First-principles data

Compound	Symmetry	Theory	net magnetization [μ_B/atom]
AuO₄Ta	P2₁/c, no. 14	r2SCAN	0.00